Calculated properties

DFT-r2SCAN predicts that Fe2CoRh in P4/mmm has a formation energy of -0.21 eV per atom. r²SCAN+rVV10 gives BPH4 in Pmn21 a B_0 of 17 GPa. DFT-r2SCAN gives InN in Pbam a calculated bandgap energy of 0.08 eV. Experimentally, InN (phase not stated) has a band gap of 0.7 eV (typical value). strained cells' stresses (r²SCAN) gives half-Heusler LuPdSb (temperature: 300, bands: hse06, carriers: holes, doping: 19) a longitudinal modulus used as AMSET input of 168 GPa.